DFT results

At the LDA level, Ba₄SbI₅ (#12) (remark: doubtful: it includes the strain energy of another functional's geometry) shows a formation energy per atom of -1.87 eV per atom. At the rSCAN level, BaMgIn₃ (#119) (remark: doubtful: it includes the strain energy of another functional's geometry) shows a formation energy per atom of -0.49 eV per atom. According to GGA-PBEsol, GaAl3As2Sb2 (P3m1) (+3.38% shear strain between [0001] and [11-20]) has a theoretical electronic band gap of 0.00 eV. According to PET-MAD-S 1.6 (machine-learned potential), Si₅Sn (#119) has a lowest Γ-point phonon frequency excluding acoustic modes (imaginary reported as negative) of 95.62 cm⁻¹. At the r2SCAN0 level, BeZn₃Te₄ (#215) shows a theoretical electronic band gap of 3.66 eV. At the HSE level, MnGaP2O8 (C2) (on the lattice of AlGaP2O8) shows a largest local magnetic moment (spin contribution) of 3.387 μB. At the GGA-PBEsol level, thallium hexafluoroantimonate (TlSbF₆) (#12) (biaxially strained by +1% in the (001) plane) shows a low-frequency dielectric constant of 7.4. According to MACE-MPA-0 (machine-learned potential), CdSiGeO₅ (#15) has a mean atomic volume of 11.0 Å³/atom. According to PET-OMAD-S (machine-learned potential), CaYGe₂ (#38) has a lowest Γ-point phonon frequency excluding acoustic modes (imaginary reported as negative) of 96.91 cm⁻¹. According to GGA-PBEsol, Rb₂AuAs (#63) (at the lattice parameters of Cs₂AuAs) has a theoretical electronic band gap of 0.84 eV. According to HSE, Al₂In₂N₂PAs (#1) has a mean atomic volume of 17.4 Å³/atom. According to DD-RSH-CAM, ordered Zn₀.₂Cd₀.₈S₀.₂Se₀.₈ (#44) (shear strain of +3% between the [100] and [010] directions) has a theoretical lowest direct bandgap of 1.730 eV. According to GGA-PBEsol, ordered Al₀.₅In₀.₅N (#115) has a mean atomic volume of 12.8 Å³/atom. According to HSE, LuAuSi (P63mc) (remark: without LO-TO splitting) has a highest phonon wavenumber at q = 0 (without LO–TO splitting) of 301 cm⁻¹. According to GGA-PBEsol, LiMg₂Hf₃Ir₆ (#71) has a bulk modulus K of 198 GPa. According to r²SCAN, Mg2Sn2Se3Te (Cm) (-2% biaxial strain in the (100) plane) has a theoretical electronic band gap of 0.48 eV.